With HSE06+SOC, we obtain for Ga0.25In0.75As/AlSb0.625As0.375, pseudomorphic on In0.25Al0.75As(001) an electron barrier from the first layer into the second of 0.858 eV, a hole barrier from the first layer into the second of -0.128 eV, a theoretical first layer's gap of 0.468 eV and a theoretical second layer's gap of 1.20 eV.

Calculations on Ga0.5In0.5As/In0.25Al0.75As0.875Sb0.125, pseudomorphic on InP(001) with HSE06+SOC yield an electron barrier from the first layer into the second of 0.799 eV, a hole barrier from the first layer into the second of 0.204 eV, a theoretical first layer's gap of 0.652 eV and a theoretical second layer's gap of 1.66 eV.